1. monoclinic CN<sub>4</sub>OZr<sub>6</sub> (C2, No. 5): r²SCAN formation energy -1.97 eV per atom
2. tetragonal AgLaYZn (P4mm, No. 99): HSE (remark: doubtful: it includes the strain energy of another functional's geometry) formation energy -0.34 eV per atom
3. cubic Ca<sub>6</sub>FNSi<sub>2</sub> (Fm-3m, No. 225): GGA-PBEsol formation energy -1.14 eV per atom
4. CuIn₂AsTe₂ (I4̄m2, No. 119): GAM (remark: doubtful: it includes the strain energy of another functional's geometry) formation energy -0.12 eV per atom
5. trigonal C<sub>4</sub>Hf<sub>2</sub>SiZr (P3m1, No. 156): HSE formation energy -0.24 eV per atom
6. rhombohedral CoIr<sub>3</sub>La<sub>2</sub> (R-3m, No. 166): MACE-MPA-0 (machine-learned potential) formation energy -0.58 eV per atom
7. hexagonal ordered NaSe<sub>0.5</sub>S<sub>0.5</sub> (P6<sub>3</sub>mc, No. 186): SevenNet-0 (machine-learned potential) formation energy -0.83 eV per atom
8. TlFeBr3 (Pnma): TM (remark: doubtful: it includes the strain energy of another functional's geometry) formation energy -0.76 eV per atom